Task: estimate the r²SCAN+rVV10 result for CuVO(SeO3)2 [P2_1/c, No. 14] (remark: without LO-TO splitting).
Answer: highest optical phonon frequency at Γ 977 1/cm